Calculations on an O vacancy with added N near the interface of SiO2 on Si(001) (model 3) (0.3 Å into the Si from interface 1) with r²SCAN (remark: one site in one model; not checked against measurements) yield a binding energy of N relative to a free N atom (positive if bound), charge state 0 before and after binding of 5.76 eV, a N detachment energy to a free atom (electron chemical potential at Si midgap, positive if bound) of 5.94 eV and a binding energy referenced to a single N atom in vacuum (n-type limit with EF at the Si CBM, positive for exothermic binding) of 6.32 eV.

Calculations on the N-decorated V_O near the interface between SiO2 and GaN(1-100) (0.7 Å into the a-SiO2 from interface 1) with r²SCAN (remark: one site in one model; the defect moves or rebonds away from this site; includes a wider rearrangement of the stack; not checked against measurements) yield a binding energy of N relative to a free N atom (positive if bound), charge state +2 before and after binding of 3.34 eV and a binding energy of N relative to a free N atom (positive if bound), charge state +1 before and after binding of 3.46 eV.